DFT results

An added S atom (bonded to 1 H at 1.34 Å and 1 Si at 2.15 Å with an angle of 92°; 0.5 Å into the amorphous SiO2 from the interface) at a Si dangling bond (backed by three Si, a centre of the Pb family) with added SH (charge 0; 0.3 Å into the amorphous SiO2 from the interface) in a stack of SiO$_{2}$/Si(001) stack (structure 3) was studied in HSE06 hybrid DFT (remark: one small model of the interface), where its q$_{IAO}$(S) in the ground state equals -0.25 e.